With hybrid DFT (HSE06), we obtain for the F_O-F_O complex in α-quartz silicon dioxide [P3221] (charge +1, spin 1/2, about C1 symmetry, nucleus: O with 2 Si at 1.59 to 1.63 Å, 1.59 Å from the atom with the most spin, the higher in isotropic coupling's size of 2 such) (remark: this charge is never the stable one) a smallest-magnitude principal value of the ¹⁷O hyperfine tensor of -34.4 MHz, a ¹⁷O principal hyperfine coupling constant (middle by magnitude) of -35.0 MHz, a largest-magnitude principal value of the ¹⁷O hyperfine tensor of -76.3 MHz and a core-polarisation term of the isotropic ¹⁷O HFCC of 10.5 MHz.
Calculations on Hf_i in baddeleyite-type hafnia (charge +1, spin 1/2, about C1 symmetry, nucleus: O with 4 Hf at 2.11 to 2.25 Å, 2.24 Å from the atom with the most spin) with hybrid DFT (HSE06) yield a smallest-magnitude principal value of the ¹⁷O hyperfine tensor of -2.35 MHz, a ¹⁷O principal hyperfine coupling constant (middle by magnitude) of -3.12 MHz, a largest-magnitude principal value of the ¹⁷O hyperfine tensor of -9.03 MHz and a core-polarisation term of the isotropic ¹⁷O HFCC of 0.81 MHz.